When the gas-phase ligand-exchange reaction In(CH3)3 + SnCl4 → In(CH3)2Cl + Sn(CH3)Cl3 is calculated with ωB97X-D3(BJ), the internuclear separation of the reacting In–C bond in the first reactant is 2.15 angstrom, the MBO of the reacting In–C bond in reactant 1 is 1.03, the In Hirshfeld charge (first reactant) is 0.60 e, the length of the tin–chlorine bond that reacts in the second reactant is 2.28 angstrom, the Mayer bond order of the reacting Sn-Cl bond in the second reactant is 1.04 and the tin partial charge in reactant 2 (Hirshfeld scheme) is 0.56 e.